Sr2Pt4Zn3In (P-4m2), neutral Sr-on-Pt antisite (site 1 of 3), 30-atom cell by HISS -> DOS within ~0.4 eV of E_F 0.320 states/eV per atom
Ca3Mg2In2 (Immm) by r2SCAN -> cell volume per atom 29.0 Å³ per atom
FeRhS4 (P21/c) by PBEsol -> DOS within ~0.4 eV of E_F 0.617 states/eV per atom, polycrystalline shear modulus in the Voigt-Reuss-Hill approximation 109.1 GPa, Young's modulus E in the Hill approximation 269.8 GPa, Poisson's ratio from the Hill-averaged bulk and shear moduli 0.236, isotropic aggregate V_P 7.391 km s⁻¹, v_t (polycrystal) 4.343 km s⁻¹
K2InGaTe4 (I-4) by SevenNet-0 (machine-learned potential) (remark: doubtful: the cell and its end members may not have kept one structure) -> alloy formation enthalpy from the I-42d parent compounds KGaTe2 and KInTe2 0.183 meV/atom
TaRh2Ga (P4/mmm), (110) surface, 6.1 Å film by r2SCAN -> average nearest-neighbor distance 2.591 angstrom, slab thickness between the outermost nuclei 4.605 angstrom, shortest interatomic distance 2.526 angstrom
Cd2ZnSSe2 (Pm), Te_Se (site 3 of 4), 1 in 8 by r2SCAN -> lattice constant a 7.273 angstrom, lattice parameter b 4.153 angstrom, c lattice constant 10.26 angstrom, average distance from the impurity site to the 4 nearest atoms 2.729 angstrom, relative variation of the volume per atom 1.752 %
Ca2RhGeSn (C2/m), (010) surface, 4.4 Å film by r2SCAN -> average nearest-neighbor distance 2.658 angstrom, slab thickness between the outermost nuclei 2.752 angstrom, shortest interatomic distance 2.361 angstrom
W5Al2C3 (R-3m), Re_W (site 3 of 3), 1 in 20 by r2SCAN (remark: doubtful: the cells may differ in a second way, such as a distortion that only some of them made, so their differences needn't come from the stated change) -> lattice constant a 3.006 angstrom, c lattice constant 48.64 angstrom, relative variation of the volume per atom -0.286 %
In7GaAs5Sb3 (Pm), S_As (site 4 of 5), 1 in 10 by HSE06 -> computed HOMO-LUMO gap 0.000 eV
AuAgBiSe3 (P21/m), neutral Ag vacancy, 24-atom cell by BEEF-vdW (remark: doubtful: the cells may differ in a second way, such as a distortion that only some of them made, so their differences needn't come from the stated change) -> DOS within ~0.4 eV of E_F 0.157 states/eV per atom
NbRh2Al3 (P4/mmm), (110) facet, 4.2 Å film by r2SCAN+SOC -> DOS within ~0.2 eV of E_F 0.407 states/eV per atom
Ru2RhCoAl4 (R-3m), v_Co^0, 32-atom cell, from the pure elements by PBEsol -> defect formation energy 1.86 eV
NaGeSb (P63mc), (10-10) facet, 10.4 Å film by LDA -> work function 3.66 eV
PbMnBr4 (P2/m) by PBEsol+DMFT -> maximum dynamically screened moment of a d shell in the paramagnetic state 4.883 μB, maximum instantaneous local moment of a d shell 4.894 μB
SnPtS3Se (Cm), In_Pt, 1 in 6 by HSE06+D3(BJ) -> computed width of the largest electronic gap close to E_F 1.251 eV, computed HOMO-LUMO gap 0.000 eV
CrGeO4 (I41md), (100) surface, 9.3 Å film by HSE06 (remark: doubtful) -> computed energy gap 0.94 eV
Y5AgSe2S2 (C2/m) by PET-MAD-S 1.6 (machine-learned potential) -> cell volume per atom 23.4 Å³ per atom
B2 CoAl (Pm-3m), Cd substituting for Al, 1 in 16 by PBEsol+DMFT -> maximum dynamically screened moment of a d shell in the paramagnetic state 0.134 μB, maximum instantaneous local moment of a d shell 1.321 μB
NbV3O10 (Pm) by SOGGA (remark: doubtful: it includes the strain energy of another functional's geometry) -> E_form -2.36 eV per atom
YCu4 (I4/mmm), Lu_Y, 16.7% Lu by MS-B86bl -> DOS within ~0.4 eV of E_F 0.442 states/eV per atom
Mg2LaSnGe (I4mm) by PET-MAD-S 1.6 (machine-learned potential) (remark: without LO-TO splitting) -> highest Γ-point phonon frequency 278 1/cm
Ti5Nb3C4 (Cm) by r2SCAN+rVV10 -> DOS within ~0.4 eV of E_F 0.596 states/eV per atom
MgCdSSe (P3m1), As_S (site 3 of 3), 1 in 9 by r2SCAN -> total magnetization of the cell 1 μB, largest local spin magnetic moment μ_spin 0.383 μB
MgSO4 (I41/amd), (110) facet, 4.7 Å film by mTASK -> ionization potential 8.30 eV
Y2Nb2C3 (P-1), v_C^0 (next to 3 Nb and 3 Y), 35-atom cell by optB88-vdW -> DOS within ~0.4 eV of E_F 0.523 states/eV per atom
K2VCl3F (Immm), (010) facet, 7.3 Å film by PBEsol (remark: not the ground state) -> work function 2.77 eV
ZrTaV2Ge2 (P4mm) by r2SCAN -> lattice constant a 3.643 angstrom, c lattice constant 7.208 angstrom
U2PN2 (P-3m1) by r2SCAN-L -> DOS within ~0.2 eV of E_F 0.965 states/eV per atom, spin polarization around the Fermi energy 88.57 %, largest local spin magnetic moment μ_spin 1.498 μB; vs observed: ordered moment 1.7 μB (for U, 4.2 K)
MgCdZn2O4 (Cmmm), v_Cd^0, 32-atom cell by PBEsol (remark: doubtful: the moment doesn't fit the electron count, so bands are partly filled on this k-mesh) -> total magnetization of the cell 1.771 μB, largest local spin magnetic moment μ_spin 0.134 μB
Ru2Co3Cu5 (P-6m2), Pt substituting for Ru, 16.7% Pt by PBEsol+DMFT -> maximum dynamically screened moment of a d shell in the paramagnetic state 0.688 μB, maximum instantaneous local moment of a d shell 1.601 μB
Hf2WIrO8 (Cmm2) by HSE06 (remark: doubtful: it includes the strain energy of another functional's geometry) -> E_form -2.44 eV per atom
Co2CuAl3 (P4/mmm) by PBEsol -> DOS within ~0.2 eV of E_F 0.399 states/eV per atom